| compound | system | functional | remark | quadrupole coupling C_Q of ⁷¹Ga [MHz] |
|---|---|---|---|---|
| InGaZnO₄ with an amorphous structure | Ga atom (bonded to 4 O at 1.81 to 1.92 Å), melt-quench model no. 6, without defects | r2SCAN with semicore states | such values missed their lab check; a learned potential made the glass | 20.3 |